First-principles data

the aqueous cleavage of the Si-N bond of Si(OH)3-NHSiH3 (a cluster model of silicon nitride) by OH⁻ with N(CH3)4⁺, 3 further explicit waters, etchant at 1 mol/L, its parts already together, associative path by r²SCAN-D4/SMD//B3LYP-D4 (remark: this method missed its lab check; ωB97M-V's Si-N barriers are far below those from measured etch rates) → ΔG‡ at 25 °C (maximum rise in G from the reactants or any prior minimum) 55.5 kJ mol⁻¹, log10 of the per-bond transition state theory rate in s⁻¹ at 25 °C with 1 M preformed etchant complex 3.1
aqueous cleavage of the Si-O bond of SiF2-O in the ring SiF2O(SiH2O)3 (a cluster model of SiO2) by F⁻, 3 additional explicit water molecules, 1 M etchant, associative pathway, not the lowest path found by ωB97M-V/SMD//B3LYP-D4 (remark: this method missed its lab check) → ΔG‡ at 25 °C (maximum rise in G from the reactants or any prior minimum) 51.6 kJ mol⁻¹
the aqueous cleavage of the Si-N bond of Si(NH2)3-NH2 (a cluster model of silicon nitride) by NH2O⁻, 3 further explicit waters, etchant at 1 mol/L, associative path by ωB97M-V/SMD//B3LYP-D4 (remark: this method missed its lab check; ωB97M-V's Si-N barriers are far below those from measured etch rates) → ΔG‡ at 25 °C (maximum rise in G from the reactants or any prior minimum) 51.8 kJ mol⁻¹, log10(k_Eyring/s⁻¹) per bond at 25 °C with 1 mol/L etchant 3.7, dilute-limit log k at 25 °C (k = second-order Eyring rate constant per bond in M⁻¹ s⁻¹) 3.7
the aqueous oxidation of the Si-As bond of SiH2(OH)-AsH2 (a cluster model of arsenic-doped silicon) by H2O2, 3 further explicit waters, etchant at 1 mol/L, multistep oxidation by DLPNO-CCSD(T)/CBS//B3LYP-D4 plus ωB97M-V/SMD solvation (remark: this method missed its lab check) → ΔG‡ at 25 °C (maximum rise in G from the reactants or any prior minimum) 104.3 kJ mol⁻¹, log10(k_Eyring/s⁻¹) per bond at 25 °C with 1 mol/L etchant -5.5
hydrolysis of the Si–N bond in the silicon nitride cluster model Si(OH)3-N(SiH3)2 by water in aqueous solution, pure water, 3 explicit water molecules added, direct adduct-free alternative to the lowest pathway identified by DLPNO-CCSD(T)/CBS//B3LYP-D4 plus ωB97M-V/SMD solvation (remark: this method missed its lab check; ωB97M-V's Si-N barriers are far below those from measured etch rates) → ΔG‡ at 25 °C (maximum rise in G from the reactants or any prior minimum) 121.5 kJ mol⁻¹
aqueous cleavage of the Si-Si bond of SiF-Si at a corner of a ten-atom cage cut from silicon and capped with H, as on a (111) face (a cluster model of silicon) by water, pure water, 3 explicit water molecules added, associative alternative to the lowest pathway identified by ωB97M-V/SMD//B3LYP-D4 (remark: this method missed its lab check; rough, as a constrained structure stands in for a saddle) → ΔG‡ at 25 °C (maximum rise in G from the reactants or any prior minimum) 110.4 kJ mol⁻¹
the aqueous cleavage of the Si-O bond of Si(OH)3-OSn(OH)3 (a cluster model of a silicate of Sn) by water (helped by H3PO4), 3 further explicit waters, etchant at 1 mol/L, an alternative to the lowest path found, associative path by PBE0-D3(BJ)/SMD//B3LYP-D4 (remark: this method missed its lab check; the metal has fewer neighbors than in many solids, so may react far more easily than its film; the metal may hold too few waters; forms with a further bridge, which can be much lower, were left out) → ΔG‡ at 25 °C (maximum rise in G from the reactants or any prior minimum) 56.5 kJ mol⁻¹
Si–N bond cleavage in Si(CH3)(OH)2-NHSiH3 (a cluster model of SiCN) by F⁻ in aqueous solution, explicit solvation by 3 further H2O, 1 mol dm⁻³ etchant, by an associative mechanism by LC-ωPBE-D3(BJ)/SMD//B3LYP-D4 (remark: this method missed its lab check; ωB97M-V's Si-N barriers are far below those from measured etch rates) → ΔG‡ at 25 °C (maximum rise in G from the reactants or any prior minimum) 80.9 kJ mol⁻¹, log10(k_Eyring/s⁻¹) per bond at 25 °C with 1 mol/L etchant -1.4